First-principles data

Q: What does rev-vdW-DF2 give for Al(EtCp)I2 adsorbed on Al-terminated Ni2Al3(10-11) (remark: an adsorbate's ring lies on the surface, and has nearly left its metal; some starts fell apart, so it may be short-lived)?
A: The shortest bond from adsorbate Al to surface Al is 2.64 Å, the shortest bond from adsorbate C to surface Al is 2.05 Å, the shortest bond from adsorbate I to surface Al is 2.92 Å, the longest C-C bond length within the adsorbate is 1.56 Å, the Al-C bond length within the adsorbate is 2.03 Å and the longest Al-I bond length within the adsorbate is 2.81 Å.

Q: What does rev-vdW-DF2 give for AlCl3 adsorbed on Al/Sc-terminated Al3Sc(111) precovered with 2.5 (MeCp) per nm² (cell cross-section 2.03 nm^2) (remark: the surface itself rearranges; the layer rearranges into a higher form than its reference, and a lower one may exist; an adsorbed state may be short-lived; it may split as it lands; may include a further rebuilding of the surface)?
A: The shortest bond from adsorbate Al to surface Al is 2.77 Å, the shortest bond from adsorbate Al to surface Sc is 3.03 Å, the shortest bond from adsorbate Cl to surface Sc is 2.64 Å and the longest Al-Cl bond length within the adsorbate is 2.27 Å.

Q: What does rev-vdW-DF2 give for Al(N(CH₃)₂)Cl on the Al-terminated NiAl(100) surface?
A: The shortest bond from adsorbate Al to surface Al is 2.66 Å, the shortest bond from adsorbate N to surface Al is 1.99 Å, the Al-N bond length within the adsorbate is 1.99 Å, the C-N bond length within the adsorbate is 1.49 Å and the Al-Cl bond length within the adsorbate is 2.15 Å.

Q: What does rev-vdW-DF2 give for AlH₂(CH₃O)/D0_23-ZrAl₃(110) (Al-terminated)?
A: The shortest bond from adsorbate Al to surface Al is 2.71 Å, the shortest bond from adsorbate Al to surface Zr is 2.90 Å, the shortest bond from adsorbate O to surface Al is 1.89 Å, the shortest bond from adsorbate H to surface Al is 1.74 Å, the C-H bond length within the adsorbate is 1.10 Å and the Al-O bond length within the adsorbate is 1.87 Å.

Task: estimate the rev-vdW-DF2 result for Al(CH3)3 adsorbed on Al-terminated γ-TiAl(110) precovered with 17.5 Al per nm² (cell cross-section 1.37 nm^2) (remark: an adsorbed state may be short-lived).
Answer: shortest bond from adsorbate Al to surface Al 2.64 Å, shortest bond from adsorbate C to surface Al 2.13 Å and longest Al-C bond length within the adsorbate 2.28 Å

Q: What does rev-vdW-DF2 give for Al(CH3)3 adsorbed on Al-terminated RuAl(100) precovered with 1.9 chd per nm² (1.61 nm² cell, chd: 1,3-cyclohexadiene)?
A: The shortest bond from adsorbate Al to surface Al is 2.61 Å, the shortest bond from adsorbate Al to surface Ru is 2.67 Å, the shortest bond from adsorbate C to surface Al is 2.27 Å and the longest Al-C bond length within the adsorbate is 2.12 Å.